crystal; case; theory; remark; +6/+4 trap level above the valence band edge of amorphous InGaZnO4 [eV]; +4/0 trap level above the valence band edge of amorphous InGaZnO4 [eV]
O vacancy next to 2 substitutional N on 2 neighboring O sites, near the interface of amorphous SiO2 on amorphous InGaZnO4; z = 0.3 Å into amorphous SiO2, with z = 0 at interface 1; HSE06; "one site in one model; involves a charge at which two N have bonded as N2 or its anion; the defect moves or rebonds away from this site; includes a wider rearrangement of the stack; an unsure charge correction; this method missed its lab check"; 0.89; 2.10